Simulation summary

1. CdSe (P63mc), Cu substituting for Cd at the I2 intrinsic stacking fault on (0001), charge -1, relative to its site in the bulk on the polar fault's lower-energy side: PBEsol on rescaled r2SCAN geometries (VASP) (remark: not checked against measurements; uncertain by about 0.01 eV from the potential step across the fault) E_site at d = 0.4 Å from the fault center (cation-face side, cubic layer) 0.003 eV, site energy at 3.1 Å from the fault center toward the anion face (cubic stacking) 0.028 eV, E_site at d = 4.0 Å from the fault center (cation-face side, hexagonal layer) -0.001 eV
2. 4H-SiC(000-1), with one H on each top C atom, after adsorbing 8.1 H per nm², 0.98 nm² cell: r2SCAN+rVV10 (remark: a rebuilt layer, which a real surface needn't reach; from a provisional projection; on the hexagonally stacked one of this polytype's two terraces) mean H-C ICOHP for added hydrogen bonded to 1 C -9.14 eV, ⟨ICOBI⟩(H–C), added H, CN_C = 1 0.90
3. alpha-Al2O3 (R-3c), vanadium on the aluminum site, charge -1, spin 3/2, about C3 symmetry, nucleus: V with 6 O at 2.03 to 2.08 Å, part of the defect and with the most spin: DFT-HSE06 (remark: transition-metal guests' couplings missed their lab check; the orbital term is left out, and may be large) Fermi contact contribution to the ⁵¹V hyperfine coupling -131 MHz, b(⁵¹V) (A∥ = a + 2b) 1.05 MHz
4. the gas-phase dissociative ionization e⁻ + NbF5(OH2) → NbF4(OH2)⁺ + F + 2 e⁻: CCSD(T)//ωB97X-D3(BJ) (remark: not checked against measurements) thermochemical threshold at 0 K 12.74 eV
5. rhombohedral InGaZnO4 (R3m) with Sb substituting for 25% of the Zn (3.1×10²¹ dopants per cm³), crystal with Ga and Zn in separate layers, periodic array of neutral dopants, at the undoped r2SCAN lattice, site symmetry 1, no spin-orbit coupling: HSE06 on r2SCAN geometries (remark: not checked against measurements; the host is distorted throughout the cell; another form is close in energy, and other methods may prefer it; one dopant per cell can't show mixed charge states) no. of mobile electrons per dopant atom 1
6. (101) surface of α-cristobalite SiO2 with 4.9 Q³ silanols per nm², reaction Mg-O-H* + Zr(NMe2)4 → Mg-O-Zr(NMe2)3* + HNMe2 (next cycle's ligand exchange; following O-H* + MgCp2 → O-Mg(C5H5)* + CpH and then O-Mg(C5H5)* + H2O → O-Mg(OH)* + CpH; the grafted Mg is bonded to two O and one OH of the surface), 1.63 nm² cell: r2SCAN+rVV10 (remark: the starting surface has a lower form) Hirshfeld partial charge of the reacting H at the TS 0.07 e, Hirshfeld partial charge of the reacting Zr at the TS 0.96 e, Hirshfeld partial charge of the reacting N at the TS -0.23 e, ε_HOMO of the product slab relative to the vacuum level after removal of any volatile product -5.07 eV, position of the reacted slab's lowest empty electronic state relative to E_vac after release of any product gas -0.97 eV
7. SnF4(001), reaction Sn(CO)* + 4 F* → Sn vacancy + SnF4(CO)(g) at a top Sn atom (originally bonded to 6 F), 1.65 nm² cell: ωB97M-V//r2SCAN+rVV10 (remark: not checked against measurements; a state may be metastable) etch product desorption energy 3.68 eV
8. SiH3N(CH3)2(ads) on TiSi2(111) (C54 phase, Si-terminated, precovered with CH3 at 8.8 × 10¹⁴ cm⁻²), 1.36 nm² cell: rev-vdW-DF2 (remark: may include a further rebuilding of the surface; a rough estimate, and no saddle) energy barrier for the molecule to penetrate the adlayer, relative to the gas phase 0.88 eV
9. amorphous Ga-Zn oxide (Ga:Zn = 1:2), Ga atom (neighbours O at 1.83, 1.84, 1.87 and 1.89 Å; nearest metal Zn at 3.08 Å; 1.97 Å from the defect) at an O vacancy (charge +2; the missing O was bonded to 1 Ga and 2 Zn; nearest metals Zn at 2.0 Å, Ga at 2.0 Å, Zn at 2.2 Å, Ga at 3.2 Å and Zn at 3.2 Å): LAK ΔSCF on r2SCAN geometries (remark: not checked against measurements; a learned potential made the glass; includes a lasting rearrangement of the glass; without the cell's charged background, about 0.2 eV higher per unit of positive charge) core-electron binding energy shift ΔCEBE of Ga 2p from the Ga mean in the defect-free film 0.30 eV
10. reaction Si2H6* → 2 SiH3* on Si-terminated PtSi(011) (axes b < a < c) precovered with 5.1 F per nm², 1.58 nm² cell: optB88-vdW//rev-vdW-DF2 (remark: not checked against measurements; it may split as it lands) reaction energy relative to isolated adsorbed species, without coadsorbate interactions -0.43 eV
11. NTa (P-62m), V_N–Ar complex, Ar next to 5 Ta and 4 N, including the vacancy's formation, Ar taken from Ar gas, removed N referred to the pure element: r2SCAN+rVV10 on rescaled r2SCAN geometries (remark: not checked against measurements) E_sol (no ZPE) 14.88 eV, zero-point-corrected dissolution energy (zero-point term from r²SCAN) 14.94 eV
12. reaction [Hf(OH)2(H2O)6]²⁺ + C2H5NO2 ⇌ [Hf(C2H4NO2)(OH)(H2O)4]²⁺ + 3 H2O in aqueous solution, ligand, in any protonation state: acetohydroxamate: ωB97M-V/SMD//B3LYP-D4 with 12 explicit outer waters (remark: not checked against measurements, and ωB97M-V/SMD's mean absolute error on binding constants is 2.5 log units) decimal logarithm of the equilibrium constant K at 25 °C 8.5, ΔrG° at 25 °C -48.4 kJ mol⁻¹
13. zinc-blende GaAs (F-43m), Sb on Ga's site, net spin 0 μB at charge +2 and 1 μB at charge +1: DD-r2SCAN offset ΔQ of the potential energy curve minima for charge states +2 and +1 2.03 amu^½ Å, max. atomic displacement, +2/+1 0.10 Å
14. surface step HCOOH* → HCO* + OH* on Rh (111) precovered by 1.9 (Cp) per nm², 1.57 nm² cell: r2SCAN+rVV10//rev-vdW-DF2 (remark: not checked against measurements; an adsorbed state may be short-lived; the slab's lower magnetic state isn't used) reaction energy relative to isolated adsorbed species, without coadsorbate interactions -0.32 eV
15. Ge dangling bond (backed by two Si and one Ge) with N in place of the Ge near the interface of SiO2 on relaxed Si0.5Ge0.5(001), 0.5 Å into the Si0.5Ge0.5 from interface 2: TASK (remark: one site in one model; shallow levels aren't counted) equilibrium charge state with EF = E_VBM of Si0.5Ge0.5 0.00 e, equilibrium charge state with EF at the conduction band edge of Si0.5Ge0.5 -2 e
16. bixbyite In2O3 (Ia-3), molybdenum on the indium site neighboring interstitial oxygen, charge +1, on the In site with 6 O at 2.13 to 2.23 Å, atom: O with 1 Mo at 1.92 Å and 3 In at 2.27 to 2.38 Å, 1.9 Å from the defect: r2SCAN ΔSCF (remark: such values missed their lab check) O 1s core-level binding energy shift from the defect-free crystal 0.88 eV, initial-state term of ΔEB(O 1s) (defective minus perfect crystal) 1.11 eV, final-state contribution to the O 1s core-level shift relative to the perfect crystal -0.23 eV
17. zinc-blende GaP (F-43m), Rh on Ga's site, net spin 3 μB at charge -1 and 2 μB at charge -2: HISS (remark: such values missed their lab check) photoluminescence linewidth at 0 K for recombination of a conduction-band electron with the defect in charge state -1 0.15 eV, full width at half maximum of the emission band at 0 K for hole capture at charge -2 0.15 eV
18. Re (P63/mmc), Cr impurity: optB86b-vdW on r2SCAN geometries (remark: the same calculation in r2SCAN missed its lab check on differences between solutes) equilibrium vacancy-mechanism diffusion activation energy Q, measured from its lowest-energy site 4.72 eV
19. CW (P-6m2), free-standing (0001) slab, 1.28 nm thick,, 9 atomic layers, both faces W-terminated, with 6.8 F atoms/nm² adsorbed in an ordered layer on the top face: DFT-r2SCAN vertical distance of fluorine above the slab's uppermost atom 1.40 Å, smallest F adatom–W nearest-neighbour separation 2.21 Å, smallest F adatom–C nearest-neighbour separation 2.74 Å
20. otherwise adsorbate-free AlAs(110) surface, reaction C2H5* → C2H5(g) (desorption of a radical) at a surface Al atom, a neighbouring As bears nothing, 1.36 nm² cell: r2SCAN+rVV10 (remark: not checked against measurements) E_des 1.26 eV
21. clean Al(111), ordered monolayer of the thiol C11H24OS (R-SH → RS* + ½ H2, R = 11-hydroxyundecyl), 4.15 molecules per nm², 2 per cell: optB88-vdW on rev-vdW-DF2 geometries (remark: not checked against measurements; noisy by about 0.05 eV) work function Φ of the uncoated substrate 4.21 eV
22. clean Co(0001), Cl atom (in ClMoO2; bonded to Mo) of the adsorbed product of the step MoO2Cl2 → MoO2Cl* + Cl*, coverage 1.19 per nm²: r2SCAN+rVV10 (remark: the product may have lower forms) internuclear distance of the chlorine-molybdenum bond 2.27 Å, height relative to the topmost heavy atom of the surface before adsorption 3.5 Å
23. bare tetragonal SrTiO3(001), TiO2-ended, ordered monolayer of the carboxylic acid C9H18O2 (R-COOH → RCOO* + H*, R = octyl, H* on a surface anion), 3.3 molecules per nm², 1 per cell: r2SCAN+rVV10 on rev-vdW-DF2 geometries (remark: this kind of calculation missed its lab check; such changes were mostly too negative) coating-induced work function change Δφ from the vacuum level shift under flat-band conditions -0.92 eV
24. bare Ir(111), band of the in-plane vibration of H bonded to three Ir (the lower in wavenumber of 2 such; one mode per cell) at the reacting site after the step Ru(EtCp)2 → C14H17Ru* + H* (Ru(EtCp)2 dissociates at a C-H bond of an ethyl's CH3), 1.0 nm² cell: r2SCAN+rVV10 (remark: such values missed their lab check in r2SCAN+rVV10; the product may have lower forms) harmonic normal-mode frequency 664 1/cm, vibrational wavenumber in the harmonic approximation with hydrogen exchanged for deuterium 469 1/cm
25. silicon (100)-(2×1) with a single hydrogen on each dimer atom, etch step (*Si)2SiI2 + I(g) → (*Si)SiI3 + *Si• (I• breaking the Si-Si back bond; once the site has reacted with 1 HI), 1.18 nm² cell: HSE06-D3(BJ)//r2SCAN+rVV10 with a ωB97M-V cluster correction (remark: not checked against measurements; without the halogen atom's spin-orbit coupling) adsorption energy before reaction (negative if bound) -0.46 eV
26. the reaction MoF6* → MoF5* + F* on Si-terminated Mo3Si(110) precovered with 17.7 Mo per nm², 1.35 nm² cell: RPBE//rev-vdW-DF2 (remark: no saddle, as the path falls straight to the products) apparent activation energy along the proposed path, relative to the reactant in the gas phase -4.04 eV
27. β-ZrF4(100), ligand transfer F* + SOCl2 → Cl* + SOFCl, which hands Cl to a top Zr atom (originally bonded to 6 F), 1.54 nm² cell: r2SCAN+rVV10 chlorine-zirconium distance in the transition-state geometry, for the bond that forms 2.50 Å, sulfur-fluorine distance in the transition-state geometry, for the bond that forms 2.26 Å, r(S-Cl) at the TS, bond broken 2.81 Å, r(F-Zr) at the TS, bond broken 2.01 Å, lower bound on the imaginary frequency of the transition state 69 1/cm
28. non-crystalline InGaZnO4, one Kr atom, at one cell's bottleneck, centred 1.62 Å from the nearest atom of the undisturbed glass, closest contact Kr to Zn 2.59 Å, at the transition state: r2SCAN+rVV10 (remark: a learned potential made the glass; bonds of the glass change; a lower path may be missing) net atomic charge on Kr (Bader) 0.02 e, greatest distance moved by any atom of the glass 1.25 Å, strain energy of the glass network 3.13 eV
29. NV (P-6m2), indium diffusion by exchange with a vacancy, on V's site, paired with a vacancy of V: PBEsol on r2SCAN geometries (remark: the same calculation in r2SCAN missed its lab check; a structure wasn't relaxed in its final electronic state) Q at fixed vacancy concentration 2.05 eV
30. monoclinic O2Zr, silver on the zirconium site, net spin 0 μB at charge +1 and 1 μB at charge 0: DD-r2SCAN (remark: the same atoms are lower as another defect; the spin is unsure; one charge is never the lowest (negative U); the host also self-traps holes; such values missed their lab check) E_opt (vertical), hole photoionization to the valence band from charge +1 3.30 eV
31. the reaction cyclo[CH(SiCl3)CHCHCHCH]* → (Cp)* + SiCl3* on Si-terminated ZrSi2(021) (axes c < a < b): harmonic transition-state theory on rev-vdW-DF2 (remark: this method missed its lab check on barriers) log10 of the rate constant of the forward reaction in s⁻¹ at 200 °C -2.5, log10 of the rate constant of the forward reaction in s⁻¹ at 300 °C 0.5, log10 of the rate constant of the forward reaction in s⁻¹ at 400 °C 2.6, log10 of the backward rate constant in site⁻¹ s⁻¹ at 300 °C and unit coverages -5.0, reactive sticking coefficient at 300 °C (log10) -6.0
32. clean Mo(110), one impact of a neutral 25 eV Xe atom, incident along the normal, on a line that passes 0.87 Å from Mo at the top and 0.84 Å from Mo 2.1 Å below the top, slab at 0 K, at the moment of the greatest force on the projectile: PBEsol on r2SCAN geometries (remark: not checked against measurements; one trajectory, not a mean) system potential energy measured from that of the unperturbed target and the free projectile 9.28 eV